DFT results

Compound, Space group, Theory, Formation energy from the elements [eV per atom]
VMo5N3, P3m1, HSE06 hybrid DFT, -0.32